[RPBE] Rb₂CaCdCl₆ (#123) (remark: doubtful: it includes the strain energy of another functional's geometry): formation energy referenced to the Pm3̄m phases of RbCaCl₃ and RbCdCl₃ = 1.360 meV atom⁻¹